Computed values

crystal, space group, method, result
tetragonal B1 Cl4 Rb1, "I4_1/a, #88", LDA, absorption length at 30.4 nm (TDDFT) 105.2 nm; absorption length at 58.4 nm (TDDFT) 9.9 nm; TDDFT reflectance at 30.4 nm 0.43 %; TDDFT reflectance at 58.4 nm 9.5 %; attenuation length at λ = 30.4 nm normalized to its value at λ = 58.4 nm 10.6
hexagonal Hf1 N2 Ta1, "P6_3/mmc, #194", LDA, absorption length at 30.4 nm (TDDFT) 5.8 nm; absorption length at 58.4 nm (TDDFT) 6.3 nm; TDDFT reflectance at 30.4 nm 4.07 %; TDDFT reflectance at 58.4 nm 17.9 %
Mo2ReAlSi5, Fmm2, LDA, absorption length at 30.4 nm (TDDFT) 22.8 nm; absorption length at 58.4 nm (TDDFT) 15.6 nm; TDDFT reflectance at 30.4 nm 0.45 %; TDDFT reflectance at 58.4 nm 37.2 %
cubic Al1 Os2 Si1, "Fm-3m, #225", r²SCAN, absorption length at 30.4 nm (TDDFT) 27.5 nm; absorption length at 58.4 nm (TDDFT) 6.4 nm; TDDFT reflectance at 30.4 nm 1.12 %; TDDFT reflectance at 58.4 nm 39.0 %
tetragonal Al2 Mg1 P4 Si1, "I-4, #82", LDA, absorption length at 30.4 nm (TDDFT) 287.4 nm; absorption length at 58.4 nm (TDDFT) 54.5 nm; TDDFT reflectance at 30.4 nm 0.14 %; TDDFT reflectance at 58.4 nm 4.5 %; attenuation length at λ = 30.4 nm normalized to its value at λ = 58.4 nm 5.3
delafossite AgAlO2, R-3m, LDA, absorption length at 30.4 nm (TDDFT) 13.4 nm; absorption length at 58.4 nm (TDDFT) 6.8 nm; TDDFT reflectance at 30.4 nm 1.36 %; TDDFT reflectance at 58.4 nm 14.3 %
hexagonal cesium magnesium chloride (CsMgCl3), "P6_3/mmc, #194", LDA, absorption length at 30.4 nm (TDDFT) 185.1 nm; absorption length at 58.4 nm (TDDFT) 10.6 nm; TDDFT reflectance at 30.4 nm 0.33 %; TDDFT reflectance at 58.4 nm 11.4 %; attenuation length at λ = 30.4 nm normalized to its value at λ = 58.4 nm 17.5
tetragonal Pt5 Si1 Ta1, "P4/mmm, #123", LDA, absorption length at 30.4 nm (TDDFT) 8.3 nm; absorption length at 58.4 nm (TDDFT) 5.5 nm; TDDFT reflectance at 30.4 nm 3.01 %; TDDFT reflectance at 58.4 nm 21.8 %
cubic europium hexaboride (EuB6), "Pm-3m, #221", LDA, absorption length at 30.4 nm (TDDFT) 34.6 nm; absorption length at 58.4 nm (TDDFT) 13.4 nm; TDDFT reflectance at 30.4 nm 1.29 %; TDDFT reflectance at 58.4 nm 7.8 %
cubic Cl6 Cs2 Fe1 Li1, "Fm-3m, #225", LDA, absorption length at 30.4 nm (TDDFT) 131.5 nm; absorption length at 58.4 nm (TDDFT) 9.0 nm; TDDFT reflectance at 30.4 nm 0.42 %; TDDFT reflectance at 58.4 nm 14.5 %; attenuation length at λ = 30.4 nm normalized to its value at λ = 58.4 nm 14.6
trigonal B5 C2 N5, "P3m1, #156", LDA, absorption length at 30.4 nm (TDDFT) 27.0 nm; absorption length at 58.4 nm (TDDFT) 4.6 nm; TDDFT reflectance at 30.4 nm 3.29 %; TDDFT reflectance at 58.4 nm 33.0 %
trigonal B6 Rh1 Ru2 Tc1, "P3m1, #156", LDA, absorption length at 30.4 nm (TDDFT) 20.5 nm; absorption length at 58.4 nm (TDDFT) 5.2 nm; TDDFT reflectance at 30.4 nm 1.14 %; TDDFT reflectance at 58.4 nm 35.5 %
Li3PS4, I-42m, LDA, absorption length at 30.4 nm (TDDFT) 422.6 nm; absorption length at 58.4 nm (TDDFT) 23.0 nm; TDDFT reflectance at 30.4 nm 0.15 %; TDDFT reflectance at 58.4 nm 7.1 %; attenuation length at λ = 30.4 nm normalized to its value at λ = 58.4 nm 18.4
tetragonal Ta1 W4, "I4/m, #87", LDA, absorption length at 30.4 nm (TDDFT) 8.9 nm; absorption length at 58.4 nm (TDDFT) 6.0 nm; TDDFT reflectance at 30.4 nm 1.89 %; TDDFT reflectance at 58.4 nm 44.9 %
tetragonal At1 Cl4, "I4_1/amd, #141", LDA, absorption length at 30.4 nm (TDDFT) 159.4 nm; absorption length at 58.4 nm (TDDFT) 12.3 nm; TDDFT reflectance at 30.4 nm 0.31 %; TDDFT reflectance at 58.4 nm 7.1 %; attenuation length at λ = 30.4 nm normalized to its value at λ = 58.4 nm 13.0
trigonal lithium hexathiohypodiphosphate (Li4P2S6), "P-31m, #162", LDA, absorption length at 30.4 nm (TDDFT) 368.9 nm; absorption length at 58.4 nm (TDDFT) 19.9 nm; TDDFT reflectance at 30.4 nm 0.21 %; TDDFT reflectance at 58.4 nm 9.1 %; attenuation length at λ = 30.4 nm normalized to its value at λ = 58.4 nm 18.5